DFT results

GGA-PBEsol predicts that Cl substituted for Si at the (101) twin boundary in TiSi$_2$ (C54 structure) (1.24 solute atoms per nm², with a the shortest axis and c the longest) (remark: not checked against measurements; the solute's site lies off the boundary plane) has a most-stable-site segregation energy, bulk TiSi$_2$ same-site reference, negative when bound of 0.07 eV.